When the reaction O-H* + SiH2(NEt2)2 → O-SiH(NEt2)2* + H2 (SiH2(NEt2)2 = bis(diethylamino)silane) on methylated amorphous SiO2 with 2.8 Si-CH3/nm² and 1.4 OH/nm² (model of SiOCH) (1.45 nm² supercell) is calculated with r2SCAN+rVV10 (remark: one patch of a glass that a learned potential made; the slab may have a lower form), the H-H separation at the saddle point (bond formed in the reaction) is 0.99 angstrom, the dTS(Si–O) of the bond formed in the reaction is 2.05 angstrom, the dTS(O–H) of the bond cleaved in the reaction is 1.22 angstrom, the dTS(Si–H) of the bond cleaved in the reaction is 1.71 angstrom and the lower bound on the imaginary frequency of the transition state is 1040 1/cm.

We ran r2SCAN+rVV10 on the reaction Si-H* + BuPO3H2 → Si-O2P(OH)Bu* + H2 (BuPO3H2 = butylphosphonic acid) on Si(100)-(2×1), with one H on each dimer atom (1.18 nm² cell) and found that its H-H separation at the saddle point (bond formed in the reaction) is 1.07 angstrom, its dTS(O–Si) of the bond formed in the reaction is 1.77 angstrom, its dTS(Si–H) of the bond cleaved in the reaction is 1.73 angstrom, its dTS(O–H) of the bond cleaved in the reaction is 1.16 angstrom, its lower bound on the imaginary frequency of the transition state is 699 1/cm and its ZPE correction to ETS (reference: separated reactants) is -0.08 eV.